With PET-MAD-S 1.6 (machine-learned potential), we obtain for α-Ge3N4 (+4.5% (0001) biaxial strain) a volume of 13.2 Å³/atom.